Computed values

Chlorine replacing sulfur (next to 4 Cd) in MgCd4S2Se3 in Cm (1 in 6) was studied in TASK, where its calculated largest gap near E_F equals 2.040 eV and its calculated energy of the lowest unoccupied state relative to the highest occupied state equals 0.000 eV.
Silicon replacing germanium in PdGeSe3 in C2/m (1 in 6) was studied in hybrid DFT (HSE06) (remark: doubtful: it includes the strain energy of another functional's geometry), where its substitution energy equals -0.56 eV.
Within DFT (PBEsol), In2Ga3PAs4 in Imm2 is found to have a cell volume per atom of 24.2 Å3/atom.
Silver replacing magnesium in MgAu2F8 in P2_1/c (1 in 4) was studied in r2SCAN+D4, where its net spin magnetic moment per cell equals 1 μB and its highest spin moment of any atom equals 0.561 μB.
Within DFT (PBEsol), aluminum replacing iron in Sc2FePt in Fm-3m (1 in 8) is found to have a substitution energy of -0.48 eV.
Within DFT (PBEsol), BaPtAuBiSb(010) surface in P2_1/m (9.6 Å film) is found to have an electron work function of 3.73 eV.
Ca4Cu8SiGeAs6 in I-42m was studied in DFT (r2SCAN), where its electronic density of states near the Fermi level (within about 0.4 eV) equals 0.268 states/eV per atom and its ΔH_mix relative to Ca2Cu4GeAs3 (P-4m2) and Ca2Cu4SiAs3 (P-4m2) equals -1.069 meV per atom.
BeZnSn2As4(100) surface in I-4 (8.6 Å film) was studied in DFT (PBEsol), where its ionization potential equals 4.72 eV.
Within DFT (r2SCAN), Ti2Au2Al3Ga in Fmmm is found to have a D_calc of 8.450 g cm⁻³, an avg. NN distance r_NN of 2.775 Å, a lattice parameter a of 7.681 Å, a b of 8.013 Å, a c lattice constant of 8.178 Å and a mean nearest-neighbour (NN) distance of aluminum for a coordination number of 12 of 2.814 Å.
Hg3S2Se(010) surface in Cmc2_1 (7.3 Å film) was studied in PET-MAD-S 1.6 (machine-learned potential), where its γ_surf equals 0.19 J m⁻².
Ga3NAsSb(010) surface in Imm2 (3.9 Å film) was studied in MS-PBEl (remark: doubtful), where its electron work function equals 4.00 eV.
Within DFT (PBEsol), Ir4Ni(100) surface in I4/m (6.0 Å film) is found to have a γ_surf of 3.61 J m⁻².
InAl3P3Sb(11-20) surface in R3m (6.1 Å film) was studied in DFT-LDA, where its electron affinity χ equals 5.13 eV.
Tungsten replacing molybdenum in MgMo2Si2 in P4/mbm (1 in 12) was studied in DFT-LDA, where its electronic density of states near the Fermi level (within about 0.4 eV) equals 0.262 states/eV per atom.
Barium replacing potassium (12-fold site) in K3CrO8 in I-42m (1 in 6) was studied in DFT (r2SCAN), where its calculated largest gap near E_F equals 1.745 eV and its calculated energy of the lowest unoccupied state relative to the highest occupied state equals 0.000 eV.
A neutral tantalum-site vacancy in TaNb3V2C3 in P3m1 (36-atom cell, from the pure elements) was studied in MACE-MPA-0 (machine-learned potential), where its defect formation enthalpy ΔH_f equals 4.37 eV.
YSc2AlInN5 in C2/m was studied in DFT (r2SCAN), where its mean nearest-neighbour (NN) distance of indium for a coordination number of 6 equals 2.309 Å and its mean nearest-neighbour (NN) distance of aluminum for a coordination number of 6 equals 2.171 Å.
Co substituting for Ni (site 3 of 3) in CrNi7 in P-6m2 (1 in 21) was studied in DFT (PBEsol), where its lattice parameter a equals 4.914 Å, its c lattice constant equals 3.994 Å, its ⟨d⟩ from the doped site to its 12 NNs equals 2.446 Å and its relative change in volume per atom equals -0.092 %.
Sn4S5 in I4/m was studied in PBEsol+D3(BJ), where its electronic density of states near the Fermi level (within about 0.4 eV) equals 0.412 states/eV per atom.
Within r2SCAN-L, Hg2SiS4(101) surface in I-42m (15.1 Å film) is found to have an ionization potential of 6.25 eV.
Within hybrid DFT (HSE06), a two-dimensional crystal of SnSiTe3 in P-31m (1 layer) (remark: doubtful) is found to have an electron affinity χ of 4.91 eV.
Within DFT (r2SCAN), phosphorus replacing arsenic (site 2 of 4) in Al3B3As4Sb2 in P3m1 (1 in 12) is found to have a lattice parameter a of 3.802 Å, a c lattice constant of 19.06 Å, a ⟨d⟩ from the doped site to its 4 NNs of 2.227 Å and a relative change in volume per atom of -0.692 %.
Within DFT (PBEsol), LaAg2Zn2 in I4/mmm (remark: without LO-TO splitting) is found to have a highest optical phonon frequency at Γ of 203 cm⁻¹.
Within MS0, Rb2PdO2(010) surface in Immm (12.3 Å film) is found to have an electron affinity χ of 1.32 eV.